First-principles data

HLE17 run on monoclinic In2HfSiO7 [Cm, monoclinic], +0.8% uniaxial strain along [001] finished: theoretical band-gap energy = 3.76 eV
HSE06@PBE run on trigonal In5GaP6 [P3m1, trigonal], -1% biaxial strain in the (0001) plane finished: theoretical band-gap energy = 1.24 eV
hybrid DFT (HSE06) run on rhombohedral CdCo3O4 [R-3m, rhombohedral] (remark: doubtful) finished: theoretical band-gap energy = 2.19 eV
MS-PBEl run on SrHg4Ge3 [P4/mmm] finished: theoretical band-gap energy = 0.00 eV
hybrid DFT (HSE06) run on orthorhombic tungsten trioxide (WO3) [Pbcn, orthorhombic], at 4 GPa finished: theoretical band-gap energy = 2.93 eV [experiment: WO3 (P21/c) at ambient pressure: band gap = 2.75 eV]
hybrid DFT (HSE06) run on triclinic Cu2HPO4 [P1, triclinic] finished: theoretical band-gap energy = 3.19 eV
TM run on In4Al2N3As3 [P3m1] finished: theoretical band-gap energy = 0.00 eV
hybrid DFT (HSE06) run on tetragonal CuTi2Sb3 [P-4m2, tetragonal], on the lattice of CuTa2Sb3 finished: theoretical band-gap energy = 0.00 eV
DFT (r2SCAN) run on monoclinic InZnI3 [C2/m, monoclinic] finished: theoretical band-gap energy = 2.95 eV
HSE06+D3(BJ) run on TaS3 [P21/m] (remark: doubtful: a missing or small moment may come from starting with too little spin, or none) finished: theoretical band-gap energy = 0.00 eV [experiment: TaS3 (orthorhombic, C2221): band gap = 0.14 eV (Peierls (CDW) gap 2Δ, below the Peierls transition, resistivity)]
PBEsol+DMFT run on Hf3NbC2Si2 [P-3m1], P-3m1 order with 17% unlike pairs finished: theoretical band-gap energy = 0.00 eV
hybrid DFT (HSE06) run on rhombohedral LiYbTe2 [R-3m, rhombohedral] (remark: 4f levels left out) finished: theoretical band-gap energy = 1.65 eV